MnCoPt2Pd2Ni10 in I4/mmm by MACE-MPA-0 (machine-learned potential) -> Voigt–Reuss–Hill shear modulus 85.13 GPa, isotropic Young's modulus in the Voigt–Reuss–Hill (VRH) scheme 223.5 GPa, maximum phonon frequency at Γ (simulation cell) 245.2 cm-1, formation energy referenced to the P4/mmm phases of CoPtPdNi5 and MnPtPdNi5 -4.178 meV atom⁻¹, Voigt-Reuss-Hill Poisson ratio ν_VRH 0.313, aggregate compressional wave velocity VP 5.343 km s⁻¹
vanadium manganese copper silicide (V10MnCuSi4) in #121 by PET-OMat-S (machine-learned potential) -> Voigt–Reuss–Hill shear modulus 83.88 GPa, isotropic Young's modulus in the Voigt–Reuss–Hill (VRH) scheme 217.8 GPa, maximum phonon frequency at Γ (simulation cell) 372.9 cm-1, formation energy referenced to the P-4m2 phases of V5MnSi2 and V5CuSi2 -8.992 meV atom⁻¹, Voigt-Reuss-Hill Poisson ratio ν_VRH 0.298, aggregate compressional wave velocity VP 6.965 km s⁻¹